DFT results

Crystal & Symmetry & Case & Functional & Remark & Result \\
\hline
GeSi8C3 & Cm & +2% [001] uniaxial strain & GGA-PBE & - & unit-cell parameter a 9.692 angstrom; b 3.380 angstrom; lattice parameter c 12.24 angstrom; D_calc 2.797 g/cm^3; average distance from each atom to its closest neighbor 1.962 angstrom; minimum first-shell distance around C 1.618 angstrom \\
GaAlN2 & P3m1 & biaxial ε∥ = -1%, (0001) plane & GGA-PBEsol & without LO-TO splitting & top zone-centre optical mode 709 cm-1 \\
LuCo4B & P6/mmm & cell parameters taken from YCo4B & LDA & - & density of electronic states g(E) within roughly 0.4 eV on either side of the Fermi level 1.196 states/eV per atom; spin polarization around the Fermi energy -45.45 %; highest spin magnetic moment among all atomic sites 1.445 μ_B \\
CdSiAsF & P3m1 & - & SevenNet-l3i5 (machine-learned potential) & doubtful: it includes the strain energy of another functional's geometry & ΔHf -0.5 eV per atom \\
Fe3PtNi4 & R-3m & - & EAM (force field) & - & GH 57.73 GPa; VRH-averaged elastic modulus E 155.8 GPa; single-crystal elastic constant C11 289.6 GPa; single-crystal elastic constant C12 128.3 GPa; single-crystal elastic constant C13 99.93 GPa; single-crystal elastic constant C33 314.9 GPa \\
Mg7Mn & Fm-3m & - & GGA-PBE & not the ground state & density of electronic states g(E) within roughly 0.2 eV on either side of the Fermi level 0.679 states/eV per atom; spin polarization around the Fermi energy -38.10 %; highest spin magnetic moment among all atomic sites 3.727 μ_B \\
Sn3PtS8 & R-3m & biaxial ε∥ = -0.8%, (0001) plane & GGA-PBEsol & without LO-TO splitting & top zone-centre optical mode 337 cm-1 \\
RuIr3O8 & C2/m & +4.5% shear, axes [001] and [100] & r²SCAN & - & density of electronic states g(E) within roughly 0.4 eV on either side of the Fermi level 0.456 states/eV per atom; energy relative to the unstrained structure 15.10 meV per atom; σ_shear 10.17 GPa \\
SnGe2SiO8 & C2 & - & mBJ & - & hole effective mass mh* harmonically averaged over directions 4.481 m_e \\
PtZrTaNbS8 & P2/m & - & PET-MAD-S 1.6 (machine-learned potential) & doubtful: it includes the strain energy of another functional's geometry & ΔHf -1.1 eV per atom \\
Pb2TiSnO6 & P4mm & - & GGA-PBEsol & without LO-TO splitting & top zone-centre optical mode 730 cm-1 \\
cubic potassium hexachlorohafnate & - & - & PET-OMat-S+D3(BJ) (machine-learned potential) & - & GH 7.61 GPa; VRH-averaged elastic modulus E 19.67 GPa; single-crystal elastic constant C11 22.76 GPa; single-crystal elastic constant C12 12.27 GPa; single-crystal elastic constant C44 9.77 GPa; Voigt-Reuss-Hill Poisson ratio ν_VRH 0.292 \\